First-principles data

a-SiO₂ (4.1 OH/nm²), reaction O-H* + MoF6 → O-MoF5* + HF at a full inhibitor layer of (dimethylamino)trimethylsilane (bound by SiMe3(NMe2) + H* → SiC3H9* + C2H7N; 2.8 per nm²), less one molecule per cell,, 1.45 nm² slab cell, gas phase at 10 Pa by transition-state theory on optB88-vdW//r²SCAN+rVV10 (remark: not checked against measurements; one patch of a glass that a learned potential made; the slab has a lower form; with estimated vibrations) -> log10 of the net turnover frequency in s⁻¹ at 250 °C, neglecting competing reactions -6.1, log10 of the net turnover frequency in s⁻¹ at 400 °C, neglecting competing reactions -4.8, log10 of the net turnover frequency in s⁻¹ at 550 °C, neglecting competing reactions -3.9